DFT results

compound & case & theory & remark & result \\
\hline
orthorhombic Pca2₁ HfO$_{2}$ & (001) film, ε$_{xx}$ = ε$_{yy}$ = -3% & r2SCAN meta-GGA & not checked against measurements & mean static permittivity (at fixed strain) 19.5; static permittivity normal to the film (at fixed strain) 20.7; mean optical permittivity 4.74; static permittivity along the long axis a (at fixed strain) 17.3; static permittivity along b (at fixed strain) 20.4; static permittivity along the polar axis c (at fixed strain) 20.7 \\
SrTiO$_{3}$ perovskite & (001) film at +0.5% biaxial strain, space group Ima2, pseudocubic axes a ≤ b, single domain at 0 K and fixed strain & DFT (PBEsol) & the same calculation in r2SCAN+rVV10 missed its lab check; a very soft mode makes the permittivity uncertain normal to the film; the cell is polar, so this may be a frozen ferroelectric's response; its symmetry isn't settled; omits the quantum motion that keeps real SrTiO3 non-polar & mean static permittivity 455; static permittivity normal to the film 880; static permittivity along a 245; static permittivity along b 245; static permittivity along c 880 \\